Computed values

Q: What does HSE06 hybrid DFT give for hexagonal RbTe [No. 189] (at 0.5 GPa)?
A: The change in cell volume is -3.935 %.

Q: What does DFT (PBEsol) give for tetragonal CrCo4Ga3 [No. 123] (at 8 GPa)?
A: The change in cell volume is -3.458 %.

Q: What does r2SCAN meta-GGA give for trigonal Zr2CuAsP [No. 156] (at 7.5 GPa) (remark: doubtful: the cell may not be fully relaxed)?
A: The change in cell volume is -4.985 %.

Task: estimate the DFT (PBEsol) result for IrNi5 [P-62m] (at 8 GPa).
Answer: change in cell volume -2.982 %

Task: estimate the HSE06 hybrid DFT result for tetragonal KAlSe2 [No. 122] (at 2 GPa).
Answer: change in cell volume -7.171 %

Q: What does DFT (PBEsol) give for FeRu4In5 [P4/mmm] (at 5 GPa)?
A: The change in cell volume is -2.774 %.

Task: estimate the rVV10 result for tetragonal C3H9In [No. 86] (at 3 GPa).
Answer: change in cell volume -15.05 %

Q: What does r2SCAN meta-GGA give for rhombohedral In3Ga4Sb3As4 [No. 160] (at 3 GPa)?
A: The change in cell volume is -4.689 %.

Task: estimate the r2SCAN meta-GGA result for Ag5Li3 [P4/mmm] (at 3 GPa).
Answer: change in cell volume -6.798 %

Q: What does r2SCAN+D3(BJ) give for triclinic AuSe2Br6 [No. 2] (at 1 GPa)?
A: The change in cell volume is -6.211 %.

Q: What does r2SCAN meta-GGA give for TaMo3Ru10Co2 [I4/mmm] (at 7.5 GPa)?
A: The change in cell volume is -2.295 %.

Task: estimate the HSE06 hybrid DFT result for HP3-SiS2 (at 6 GPa).
Answer: change in cell volume -15.10 %

Task: estimate the DFT (PBEsol) result for Fe6Co [R-3m] (at 4.5 GPa).
Answer: change in cell volume -2.047 %

Q: What does r2SCAN meta-GGA give for Mg4HgTe5 [R-3m] (at 4 GPa)?
A: The change in cell volume is -6.598 %.

Q: What does r2SCAN+D3(BJ) give for triclinic C5H9NO3S [No. 1] (at 1.5 GPa)?
A: The change in cell volume is -7.465 %.

Task: estimate the r2SCAN meta-GGA result for trigonal PdNi4Cu4In3 [No. 156] (at 3 GPa).
Answer: change in cell volume -1.910 %

Q: What does r2SCAN meta-GGA give for rhombohedral SrCa3Hf4Sb8 [No. 166] (at 6 GPa)?
A: The change in cell volume is -8.226 %.

Q: What does r2SCAN meta-GGA give for trigonal Ni2AuIn2 [No. 156] (at 16 GPa)?
A: The change in cell volume is -9.524 %.

Task: estimate the r2SCAN meta-GGA result for rhombohedral ordered SnS0.2Te0.8 [No. 166] (at 4 GPa).
Answer: change in cell volume -7.128 %

Q: What does DFT (PBEsol) give for tetragonal CaFeSb2 [No. 129] (at 1 GPa)?
A: The change in cell volume is -1.855 %.

Task: estimate the r2SCAN meta-GGA result for Nb4Ta3Mo2 [P-3m1] (at 8 GPa).
Answer: change in cell volume -3.606 %

Q: What does r2SCAN+rVV10 give for trigonal SnTaMoS6 [No. 156] (at 3 GPa)?
A: The change in cell volume is -6.041 %.

Task: estimate the DFT (PBEsol) result for hexagonal CdO [No. 186] (at 4 GPa).
Answer: change in cell volume -3.457 %

Task: estimate the r2SCAN+D3(BJ) result for trigonal HfZr3STe7 [No. 156] (at 1.5 GPa).
Answer: change in cell volume -4.798 %

Q: What does HSE06 hybrid DFT give for MgCd2Zn4Te7 [R3m] (at 2 GPa)?
A: The change in cell volume is -4.126 %.

Q: What does r2SCAN meta-GGA give for rhombohedral In3Ga4P3Sb4 [No. 160] (at 2 GPa)?
A: The change in cell volume is -3.299 %.

Q: What does r2SCAN meta-GGA give for rhombohedral Fe6C3N2 [No. 166] (at 4 GPa)?
A: The change in cell volume is -1.637 %.

Task: estimate the r2SCAN meta-GGA result for rhombohedral ordered CuS0.5Te0.5 [No. 160] (at 3 GPa).
Answer: change in cell volume -3.840 %

Task: estimate the HSE06 hybrid DFT result for tetragonal Zn2HgS2Te [No. 119] (at 6 GPa).
Answer: change in cell volume -8.093 %

Q: What does HSE06 hybrid DFT give for rhombohedral Ba3W2O9 [No. 166] (at 3 GPa)?
A: The change in cell volume is -2.645 %.

Task: estimate the rev-vdW-DF2 result for VTe2 [R3m] (at 0.5 GPa).
Answer: change in cell volume -1.363 %

Q: What does r2SCAN meta-GGA give for rhombohedral Ti2VMo2 [No. 166] (at 4 GPa)?
A: The change in cell volume is -2.172 %.